| formula | symmetry | functional | result |
|---|---|---|---|
| tetragonal ordered Ba0.5Ca0.5Zn | P4/mmm | r²SCAN | bare intraband plasma frequency ħω_p 4.53 eV; minimum unscreened ħω_p over polarizations 4.16 eV; lowest plasmon frequency 9.00 eV; LSPR quality factor −ε′/ε″ (λ = 633 nm) 0.63; solar energy absorption of an opaque layer 34 %; luminous transmittance of a 10 nm thick film 43 % |
| monoclinic CaAgGa | C2/m | r²SCAN | modulus of rigidity 27.4 GPa; Young's modulus E 70.8 GPa; Poisson coefficient 0.29; D_calc 5.47 g/cm³; bulk modulus under hydrostatic loading 55.9 GPa; universal anisotropy factor AU 0.53 |
| CaMg7Al5 | Imm2 | r²SCAN | n(Al 3p) per atom summed over filled states 3.0; EF-referenced center of mass of the occupied Al 3p partial DOS -3.14 eV |
| hexagonal SrAuZn | P-6m2 | r²SCAN | electronic density of states at the Fermi level N(EF) 0.51 per eV per atom |